Calculated properties

- NiNaSbO₄ [Imma, #74]: DFT (r2SCAN) net magnetic moment 0.00 μB/atom
- R3̄m CaCN₂(112̄0)/Fd3̄m Ge(110) junction: r2SCAN+rVV10 with HSE06 band edges valence offset (film less substrate) -2.56 eV, conduction offset (film less substrate) 1.62 eV
- Pnna BiNbO₄(010)/Fdd2 PdF₄(100) junction: r2SCAN+rVV10 with HSE06 band edges valence offset (film less substrate) 1.13 eV, conduction offset (film less substrate) 2.32 eV
- bilayer with Mg(OH)₂ on top of PdSe₂: HSE06 with r2SCAN's spin-orbit shift computed lower sheet's gap 2.25 eV, computed upper sheet's gap 4.69 eV
- bilayer with BiOI on top of PbI₂: r2SCAN+rVV10 with HSE06 band edges (remark: this method failed a lab check: barrier for holes) hole barrier from the lower sheet into the upper -0.0179 eV
- Al₂Au₂Sr [I4/mmm, #139], (112) surface plane: DFT (r2SCAN) surface energy 0.93 J/m2
- junction between Al₀.₆₈₇₅Ga₀.₃₁₂₅As and InP, (001) orientation, at the in-plane lattice constant of In₀.₅₆₂₅Ga₀.₄₃₇₅P: HSE06 + spin-orbit coupling electron barrier from the first layer into the second -0.465 eV, hole barrier from the first layer into the second -0.0371 eV, computed first layer's gap 1.93 eV, computed second layer's gap 1.42 eV
- bilayer with YOI on top of SnSe₂: r2SCAN+rVV10 binding energy 11.2 meV/Å², spacing 3.71 Å, interface dipole -0.0737 eV
- Pm-3m NdHg(110) on Fd-3m La2Hf2O7(110): r2SCAN+rVV10 with HSE06 band edges (remark: this method failed a lab check: a barrier's change between two metals on one substrate; 4f levels left out) electron barrier 1.40 eV, hole barrier 4.50 eV
- R3̄ TiNb₃O₆(101̄1)/I4̄2d CuAlSe₂(110) junction: r2SCAN+rVV10 with HSE06 band edges valence offset (film less substrate) -0.194 eV, conduction offset (film less substrate) -1.16 eV
- Fm3̄m KI(100) deposited on Fd3̄m Si(100): r2SCAN+rVV10 work of separation 0.272 J/m², shortest distance across 2.66 Å, interface dipole -1.09 eV
- Pm-3m ScAl3(111) on P-3m1 Ag2BaS2(0001): r2SCAN+rVV10 with HSE06 band edges (remark: this method failed a lab check: a barrier's change between two metals on one substrate) electron barrier 0.571 eV, hole barrier 1.42 eV
- P4/nmm HfSiS(001) on I4mm BaSrTi₂O₆(110) [perovskite (100)]: r2SCAN+rVV10 with HSE06 band edges (remark: this method failed a lab check: a barrier's change between two metals on one substrate) electron barrier 0.976 eV, hole barrier 2.33 eV
- P6₃/mmc Co(0001) on Pm3̄m SrZrO₃(100): r2SCAN+rVV10 with HSE06 band edges (remark: this method failed a lab check: a barrier's change between two metals on one substrate) electron barrier 2.13 eV, hole barrier 2.72 eV
- I4/mmm In(101) deposited on Pm3̄m MgAg(110), coincidence cell 3: r2SCAN+rVV10 work of separation 1.37 J/m², shortest distance across 2.79 Å, contact potential -0.187 eV
- Fm-3m Al(111) on Pnma Ni3B(010): r2SCAN+rVV10 work of separation 4.58 J/m², shortest distance across 2.21 Å, contact potential -0.801 eV
- Imm2 Cu2SnTe3(010) on R3m InGaZnO4(11-20): r2SCAN+rVV10 (remark: this method failed a lab check: work of separation) work of separation 0.441 J/m²
- Lu₃Zr gate electrode on ZrO₂: r2SCAN with HSE06 band edges (remark: a learned potential made the glass; doubtful) hole barrier 4.37 eV
- Fm3̄m Ag(110) deposited on F4̄3m TiCoSb(110): r2SCAN+rVV10 (remark: this method failed a lab check: work of separation) work of separation 2.25 J/m²
- Fm3̄m SnF₃(110)/P4₂/mnm MnO₂(110) junction: r2SCAN+rVV10 with HSE06 band edges valence offset (film less substrate) -1.84 eV, conduction offset (film less substrate) 0.358 eV
- I4/mmm TiAl₃(001) deposited on Cmcm YSi(010), coincidence cell 4: r2SCAN+rVV10 work of separation 2.05 J/m², shortest distance across 2.62 Å, contact potential 1.84 eV
- F-43m InP(100) on I-4 InPS4(100): r2SCAN+rVV10 with HSE06 band edges valence offset (film less substrate) 1.15 eV, conduction offset (film less substrate) -0.937 eV
- Ni₃Ge/SiGe(001) contact: DFT (r2SCAN) interface energy 0.747 J/m²
- Fm-3m Cu(111) on Fm-3m BaF2(111): r2SCAN+rVV10 shortest distance across 2.22 Å, interface dipole 1.56 eV